DFT results

| Crystal | Space group | Method | Plasma energy of the free electrons [eV] |
|---|---|---|---|
| Ca2ZnTe | Fm-3m | r²SCAN+rVV10, from the optical spectrum | 5.65 |
| ThSbTe | P4/nmm, No. 129 | r²SCAN, from the optical spectrum | 4.29 |
| SrGaC3 | P6/mmm, No. 191 | r²SCAN, from the optical spectrum | 3.83 |
| CaRhIn4 | Pmma, No. 51 | r²SCAN, from the optical spectrum | 3.67 |